Simulation summary

formula  space group  system  theory  remark  result  measured
the first transition state in the aqueous cleavage of the Si-C bond of Si(CH2SiH3)2(OH)-CH2SiH3 (a cluster model of SiC or SiCO) by HF  -  3 further explicit waters, etchant at 1 mol/L, dissociative path; at this point: H transfer  ωB97M-V/SMD//B3LYP-D4  -  Wiberg bond order (WBO) of the silicon–carbon bond to the leaving group 0.54; q_IAO(central Si) 1.63 e; leaving C atom charge (IAO) -1.09 e  -
substitutional Ta on the Mo site next to S vacancy in freestanding 2H-MoS2 monolayer  -  -  HSE06  not checked against measurements  formation energy when neutral (from bcc Ta, bcc Mo and α-S) 2.36 eV  -
second transition state in the aqueous cleavage of the Al-O bond of Al(OH)2(H2O)-OSi(OH)3 (a cluster model of a silicate of Al) by HCl  -  3 further explicit waters, etchant at 1 mol/L, its parts already together, a path on which the metal first binds the new group; at this point: H transfer  ωB97M-V/SMD//B3LYP-D4  -  Wiberg bond order (WBO) of the aluminum–oxygen bond to the leaving group 0.37; q_IAO(central Al) 1.38 e; leaving O atom charge (IAO) -0.96 e  -
In-doped wurtzite GaN with In on 50% of cation sites  -  cell and ions relaxed to zero stress, single Ga24In24N48 SQS cell  r2SCAN  the same calculation in r2SCAN+rVV10 missed its lab check  basal-plane high-frequency permittivity ε∞,11, 3 ∥ c 6.66; ion-clamped dielectric constant parallel to c 6.86  -
Ruddlesden-Popper-type Sr2TiO4 with 2 La and 2 Al substituting for Sr and Ti, respectively, per 4 formula units  -  lowest arrangement found, stress-free, space group Pmma, the ideal Ruddlesden-Popper cell's axes a ≤ b, single domain at 0 K and fixed strain  LDA  the same calculation in r2SCAN+rVV10 missed its lab check  orientationally averaged static dielectric constant 25.4; static dielectric constant ε0 in the a direction 28.8; static εr along b 28.8; c-axis static κ 18.8  -
C  Fd-3m  under (111)[11-2] shear, all other stress components relaxed  PBEsol  the same calculation in r2SCAN missed its lab check  theoretical shear strength at the first true-stress peak 92.7 GPa  -
GaSb  F-43m  C substituting for Sb at the (110) antiphase boundary, net charge -1 e  HSE06 on r²SCAN geometries (VASP)  not checked against measurements  ΔE_seg (site adjacent to the fault plane, nearest position, negative = segregation favored) 0.194 eV; E_seg at the most stable site near the fault, negative for binding -0.011 eV  -
the aqueous conversion of [Ca(C3H2O4)(H2O)7] (square antiprismatic, singlet, ligand bound by 1 carboxyl O) to [Ca(C3H2O4)(H2O)6] (capped trigonal prismatic, singlet, ligand bound by 1 carboxyl O)  -  balanced by liquid water; ligand, in any protonation state: malonate  ωB97M-V/SMD//B3LYP-D4 with no outer waters  not checked against measurements  Gibbs energy change under standard-state conditions at 25 °C 0.4 kJ/mol  -
Ru/W(211) (single adatom)  -  -  PBEsol  the same calculation in r2SCAN+rVV10 missed its lab check on metal adatoms  Ead, free-atom reference (negative for exothermic adsorption) -7.720 eV  -
gaseous SbO2Br  -  name: bromodioxoantimony  r²SCAN-D4//ωB97X-D3(BJ)  not checked against measurements  vertical ionization potential 10.91 eV; adiabatic ionisation potential (AIP) 10.59 eV; vertical EA 2.07 eV; electron affinity E(optimized neutral) − E(optimized anion) 3.50 eV; anion VDE 4.08 eV  -
surface reaction SiCl3N(CH3)2(a) → N(CH3)2(a) + SiCl3(a) over Si-terminated PtSi(011) (axes b < a < c)  -  -  RPBE//rev-vdW-DF2  not checked against measurements  surface reaction energy ΔE, each adsorbate in its own cell -1.39 eV  -
vapor-phase ligand metathesis of HfCl4 with SiH(CH3)3 giving HfHCl3 and SiCl(CH3)3  -  -  r²SCAN-D4//ωB97X-D3(BJ)  not checked against measurements  298 K activation enthalpy for the singlet channel measured from the separated-reactant asymptote 91.7 kJ/mol  -
amorphous In-Zn oxide (In:Zn = 2:1)  -  In atom (bonded to 5 O; 3.26 Å from the defect) at interstitial H (charge -1; as a hydroxyl; nearest metals In at 2.5 Å, Zn at 2.6 Å, In at 2.7 Å, In at 2.9 Å and In at 2.9 Å)  r2SCAN  such values missed their lab check, which had only other elements; a learned potential made the glass; it may ionize in a larger cell; metals trap two of the electrons, and in HSE06 such forms are almost never as stable as charge +1; includes a lasting rearrangement of the glass  indium-115 quadrupolar coupling C_Q -134 MHz; electric-field-gradient (EFG) asymmetry η 0.65  -
Hf5Si3  P63/mcm  -  r2SCAN  -  length of lattice vector a 7.861 Å; length of lattice vector c 5.481 Å  a = 7.89, c = 5.558 Å (Mn5Si3 type)
one cobalt atom on a free-standing graphene sheet with a double-vacancy defect  -  landing site, 70 atoms in the sheet supercell  r²SCAN+rVV10  -  WF, atom side 4.55 eV  -
bare cubic TaN(100), distorted  -  surface Ta atom (bonded to 5 N, and to Cl of the adsorbate; 0.5 Å below the adsorbate-free surface's top heavy atom) beside reacted HCl (split into Cl (on Ta) and H (on Ta)), coverage 0.65 per nm²  r²SCAN+rVV10  the thin slab distorts; the surface is metastable, as it has a lower form; other products may be lower  shortest Ta-N bond distance 2.12 Å; maximum bond distance r_max(Ta–N) 2.31 Å; Ta(surface)-Cl(adsorbate) bond distance 2.39 Å  -
the reaction Al(acac)(CH3)* → Al(CH3)* + acac* on Co(0001)  -  acac: acetylacetonate  r²SCAN+rVV10//rev-vdW-DF2  this method puts whole depositions too far uphill  surface reaction energy ΔE, each adsorbate in its own cell 0.55 eV  -
beta-Ga2O3  C2/m  substitutional Au on the Ga site, octahedral Ga site, +2 charge state, free-carrier scattering neglected, defect concentration 1×10²⁰ cm⁻³, directionally averaged  r²SCAN + T-matrix and Boltzmann transport  this method missed its lab check on dopants that give free carriers; the defect's scattering is probably a little low  lattice thermal conductivity at 300 K with defect scattering from force-constant changes only 16.9 W/(m·K)  -
Cu65Al35 (amorphous)  -  liquid-quenched  PBEsol  one sample is partly crystalline; a learned potential made the glass  volumetric mass density 6.62 g/cm3  -
wurtzite Zn0.67Mg0.33O doped with La (12.5% of cation sites), charge-compensated by cation vacancies (6.25% of cation sites)  -  cell and ions relaxed to zero stress, single Zn23Mg16La6O48 SQS cell  LDA  not checked against measurements  electromechanical coupling coefficient k_t² 11.7 %  -
underdense amorphous InGaZnO4 of density 4.75 g/cm³  -  O atom (bonded to 2 In and 2 Zn; 3.54 Å from the defect) at interstitial H (charge -1; as H on metal; nearest metals Ga at 1.6 Å, In at 2.9 Å, Zn at 2.9 Å, In at 3.1 Å and Zn at 3.1 Å)  r2SCAN  such values missed their lab check; a learned potential made the glass; the structure isn't a minimum in HSE06; usually not the lowest form at this charge; includes a lasting rearrangement of the glass  ¹⁷O NMR quadrupolar coupling parameter C_Q 2.68 MHz; electric-field-gradient (EFG) asymmetry η 0.68  -
hydroxylated monoclinic HfO2(-111) surface (2.3 terminal OH/nm², 2.3 bridging OH/nm²)  -  C atom (in C4H12NSi; bonded to 3 H and Si; one of 2 alike) of the adsorbed product of the step O-H* + SiMe2(NMe2)2 → O-SiMe2(NMe2)* + HNMe2, at a coverage of 0.76/nm²  PBEsol ΔSCF on r²SCAN+rVV10 geometries  its lab check passed, but had no case like this; the product may have lower forms  C 1s core ionization energy (relative to the vacuum level of the surface with no adsorbate, calibrated using one experimental peak) 289.38 eV  -
gaseous Mo(O2CH)  -  name: (formato)molybdenum  ωB97M-V//ωB97X-D3(BJ)  a ground state's spin is unsure  anion relaxation energy (E_relaxed − E_neutral geometry) -0.30 eV  -
amorphous In-Ga-Zn oxide (In:Ga:Zn = 3:1:2)  -  O atom (bonded to 3 In and 1 Zn at 2.10 to 2.19 Å), defect-free, quenched sample 3  r2SCAN  such values missed their lab check; a learned potential made the glass  ¹⁷O NMR quadrupolar coupling parameter C_Q -1.21 MHz; electric-field-gradient (EFG) asymmetry η 0.76  -
OSG network (SiCOH) of composition Si27C18O45H54 with 1.5 silicon atoms per CH3 group  -  reaction Si-O + HF → Si-F + H-O of one molecule with one Si-O bond, at the TS for a typical Si–O bond with length 1.63 Å and Si–O–Si angle 148°, attacked Si having 3 O and 1 C neighbors, leaving O having 2 Si  r²SCAN+rVV10  the glass is a bond-switching model; the highest of 2 saddles  net charge on the attacked Si by Bader partitioning 3.15 e; net Bader charge on the departing O -1.56 e; partial charge (Bader) on the molecule's F -0.82 e; Bader effective charge of the H atom that undergoes transfer 0.69 e  -
bare, step-free CsCl-type RuAl(210) surface with Ru as the terminating layer  -  primitive surface mesh  r2SCAN  not checked against measurements  interband reflection fraction for electrons 0.37  -
gaseous HfH4  -  name: hafnium tetrahydride  ωB97X-D3(BJ)  -  centre-to-ligand Hf–H distance 1.849 Å; H-Hf-H bond angle (min.) 109 °; widest angle at hafnium between two Hf–H bonds 110 °  -
gaseous Cu(hfac)2(py)  -  hfac: hexafluoroacetylacetonato, py: pyridine  PBE0-D3(BJ)  -  dipole moment μ 7.14 D; HOMO level -7.39 eV; calculated HOMO–LUMO gap 4.56 eV; ZPE correction to the electronic energy 594.6 kJ/mol; S°(298 K) 841 J/(mol K); wavenumber of the strongest IR-active mode in the harmonic approximation 1239 1/cm  -
zincblende InAs  -  Ag in an interstitial position  r²SCAN+rVV10 with HSE06 band edges  a lower state may be missing; this method missed its lab check  most positive stable charge state 1 e; lowest value of q among the stable charge states 0.00 e  -
Si0.5Ge0.5(100)-(2×1) with one H on each dimer atom, after exchanging 6.5 H per nm² for F  -  removal of one surface atom as GeF4(g), 1.23 nm² supercell  HSE06//r²SCAN+rVV10  not checked against measurements; a rebuilt layer, which a real surface needn't reach; an upper bound; one random arrangement of the alloy  E_removal (easiest site found, any ligands from the surface) 5.62 eV  -
Ir  Fm-3m  randomly distributed B interstitials, c = 2.9/100 per lattice site  PBEsol  -  root mean square deviation (RMSD) of atomic positions from the lattice sites 0.06 Å; largest principal strain against the perfect crystal at equal volume (in any cell, uncertain by up to 2 points) 0.1 %; average interstitial–Ir coordination number 6  -
gaseous In(NMe2)⁻  -  doublet, anion of: (dimethylamido)indium  ωB97X-D3(BJ)  more diffuse functions might bind the anion more  Hirshfeld charge on In -0.45 e; Hirshfeld partial charge of the N(CH3)2 ligand -0.55 e; Hirshfeld spin density on In 0.87; Hirshfeld ρ_spin(NMe₂) 0.12  -